DFT results

We ran RPBE-D3//r2SCAN+rVV10 on SiPh(OMe)3 adsorbed on β-Si3N4(0001) with 6.0 NH2 and 6.0 NH per nm² (associative (non-dissociative) adsorption at 0.67 nm⁻²) (remark: not checked against measurements) and found that its electronic adsorption energy ΔE_ads, exothermic negative is -0.81 eV.

We ran RPBE-D3//r2SCAN+rVV10 on V(NMe2)4 adsorbed on α-cristobalite SiO2(101) with 4.9 single silanols per nm² (coverage 0.61 per nm², intact) (remark: the same calculation in r2SCAN+rVV10 missed its lab check; at best metastable, as a reacted form is lower in r2SCAN+rVV10) and found that its electronic adsorption energy ΔE_ads, exothermic negative is -0.96 eV.

When SiH2I2 adsorbed on Si-terminated IrSi(011) (axes b < a < c) is calculated with r2SCAN+rVV10//rev-vdW-DF2 (remark: the same calculation in rev-vdW-DF2 missed its lab check; some starts fell apart, so it may be short-lived), the adsorbate binding energy (negative = attractive) is -0.85 eV and the ΔEf (vs. HI(g), SiH4(g), H2(g)) is -2.25 eV.

When DMA on clean Mo(110) (associative (non-dissociative) adsorption at 0.89 nm⁻²) is calculated with vdW-DF2 (remark: the same calculation in r2SCAN+rVV10 missed its lab check), the electronic adsorption energy ΔE_ads, exothermic negative is -1.00 eV.

We ran rev-vdW-DF2 on H2 adsorbed on Ru(0001) precovered with 1.9 dmpd per nm² (1.59 nm² cell, dmpd: 2,4-dimethylpentadienyl) (remark: this method missed its lab check on clean surfaces; an adsorbed state may be short-lived) and found that its adsorbate binding energy (negative = attractive) is -0.22 eV.

When Hf(OEt)4 adsorbed on amorphous Al2O3 with 7.2 OH per nm² (associative (non-dissociative) adsorption at 0.45 nm⁻²) is calculated with rev-vdW-DF2//r2SCAN+rVV10 (remark: not checked against measurements; one small patch, and a learned potential made the glass; counts from the monomer, though the vapour can be largely dimers; the surface is metastable, as it has a lower form; a bond of the surface opens), the electronic adsorption energy ΔE_ads, exothermic negative is -2.36 eV.

When atomic Cl adsorbed on bare tetragonal W2N(001), of the β-Mo2N type (coverage 0.68 per nm²) is calculated with RPBE (remark: the same calculation in r2SCAN+rVV10 missed its lab check; the surface is metastable, as it has a lower form), the electronic adsorption energy ΔE_ads, exothermic negative is -3.88 eV and the adsorption energy using one-half the total energy of free Cl2 as the zero is -2.58 eV.

We ran r2SCAN+rVV10//rev-vdW-DF2 on surface-bound MoOCl3 on silicon-terminated Mo3Si(110) (remark: the same calculation in rev-vdW-DF2 missed its lab check) and found that its adsorbate binding energy (negative = attractive) is -3.25 eV and its E_f (vs. Mo(s), HCl(g), H2O(g), H2(g)) is -3.72 eV.

We ran RPBE-D3//r2SCAN+rVV10 on fluorinated wz-ZnO(10-10) (11.9 F/nm²) with adsorbed CHF3 (associative (non-dissociative) adsorption at 0.75 nm⁻²) (remark: not checked against measurements; the surface is metastable, as it has a lower form) and found that its electronic adsorption energy ΔE_ads, exothermic negative is -0.16 eV.

When HCOOH on 1 ML H-capped 4H-SiC(0001) (one H atop each top Si) (associative (non-dissociative) adsorption at 1.02 nm⁻²) is calculated with rev-vdW-DF2//r2SCAN+rVV10 (remark: not checked against measurements), the electronic adsorption energy ΔE_ads, exothermic negative is -0.16 eV.

When CF4 adsorption on clean Ia-3 In2O3(111) (associative (non-dissociative) adsorption at 0.56 nm⁻²) is calculated with r2SCAN+rVV10 (remark: not checked against measurements), the electronic adsorption energy ΔE_ads, exothermic negative is -0.37 eV.

We ran rev-vdW-DF2//r2SCAN+rVV10 on trisilylamine adsorbed on Si(100)-(2×1), with one H on each dimer atom (associative (non-dissociative) adsorption at 0.85 nm⁻²) (remark: not checked against measurements) and found that its electronic adsorption energy ΔE_ads, exothermic negative is -0.44 eV.

We ran rev-vdW-DF2 on AlF adsorbed on the W (110) facet (remark: this method missed its lab check) and found that its adsorbate binding energy (negative = attractive) is -2.65 eV and its formation energy relative to Al(s), HF(g) and H2(g) is -2.59 eV.

When SiBr2 adsorbed on Si-terminated Mo5Si3(110) is calculated with r2SCAN+rVV10//rev-vdW-DF2 (remark: the same calculation in rev-vdW-DF2 missed its lab check), the adsorbate binding energy (negative = attractive) is -2.96 eV and the ΔEf (vs. HBr(g), SiH4(g), H2(g)) is -2.90 eV.

When Cl/MoSi2(112) (tetragonal, Si termination, F precoverage 9.7 nm⁻²) (cell cross-section 1.24 nm^2) is calculated with RPBE//rev-vdW-DF2 (remark: the same calculation in rev-vdW-DF2 missed its lab check on clean surfaces; the surface itself rearranges; the layer rearranges into a higher form than its reference, and a lower one may exist; may include a further rebuilding of the surface), the adsorbate binding energy (negative = attractive) is -2.39 eV and the change in adsorption energy relative to the clean surface (positive = weaker binding) is 1.07 eV.

When (CH3)2NNH2/ε-TaN(10-11) (N-terminated surface) is calculated with optB88-vdW//rev-vdW-DF2 (remark: the same calculation in rev-vdW-DF2 missed its lab check), the adsorbate binding energy (negative = attractive) is -2.14 eV and the ΔEf (vs. CH4(g), NH3(g), H2(g)) is 1.24 eV.

We ran r2SCAN+rVV10 on Ti(OiPr)4 adsorbed on a free monolayer of MoS2 (associative (non-dissociative) adsorption at 0.72 nm⁻²) (remark: not checked against measurements) and found that its electronic adsorption energy ΔE_ads, exothermic negative is -0.99 eV.

We ran r2SCAN+rVV10 on HCl adsorbed on Ir(111)-(2×2)-O with 0.25 ML O in fcc hollows (associative (non-dissociative) adsorption at 0.98 nm⁻²) (remark: not checked against measurements; at best metastable, as a reacted form is lower in r2SCAN+rVV10) and found that its electronic adsorption energy ΔE_ads, exothermic negative is -0.63 eV.

When Co(acac)2 adsorbed on Si-terminated CoSi2(111) precovered with 16.1 Si per nm² (1.49 nm² cell, acac: acetylacetonate) is calculated with r2SCAN+rVV10//rev-vdW-DF2 (remark: the same calculation in rev-vdW-DF2 missed its lab check on clean surfaces; may be bound too weakly, as this method favours another spin), the adsorbate binding energy (negative = attractive) is -1.91 eV and the change in adsorption energy relative to the clean surface (positive = weaker binding) is 0.26 eV.

We ran r2SCAN+rVV10//rev-vdW-DF2 on the cyclo[CH(SiI3)CHCHCHCH] ring on the Ru/Si termination of CsCl-type RuSi(110) (remark: the same calculation in rev-vdW-DF2 missed its lab check) and found that its adsorbate binding energy (negative = attractive) is -1.71 eV and its ΔEf [HI(g)/SiH4(g)/CH4(g)/H2(g) reference] is 2.78 eV.

We ran r2SCAN+rVV10 on atomic Cl adsorbed on fluorinated anatase TiO2(101), with 5.2 terminal F and 5.2 bridging F per nm² (coverage of 0.86 nm⁻²) (remark: not checked against measurements) and found that its electronic adsorption energy ΔE_ads, exothermic negative is -0.18 eV and its adsorption energy using one-half the total energy of free Cl2 as the zero is 1.13 eV.

When SiBr4/Ge(100)-p(2×2), clean surface with buckled dimers (associative (non-dissociative) adsorption at 0.78 nm⁻²) is calculated with r2SCAN+rVV10 (remark: this method missed its lab check; at best metastable, as a reacted form is lower in r2SCAN+rVV10), the electronic adsorption energy ΔE_ads, exothermic negative is -0.55 eV.

We ran HSE06-D3//r2SCAN+rVV10 on MgCp2 adsorbed on bare MgO(100) (associative (non-dissociative) adsorption at 0.71 nm⁻²) (remark: not checked against measurements) and found that its electronic adsorption energy ΔE_ads, exothermic negative is -0.75 eV.

We ran r2SCAN+rVV10//rev-vdW-DF2 on HCl adsorbed on Si-terminated C54-TiSi2(111) precovered with 7.3 Cl per nm² (1.36 nm² cell) (remark: the same calculation in rev-vdW-DF2 missed its lab check on clean surfaces; the surface itself rearranges; the layer rearranges into a lower form than its reference; the layer has a lower arrangement that the search missed; may include a further rebuilding of the surface) and found that its adsorbate binding energy (negative = attractive) is -0.27 eV and its change in adsorption energy relative to the clean surface (positive = weaker binding) is -0.05 eV.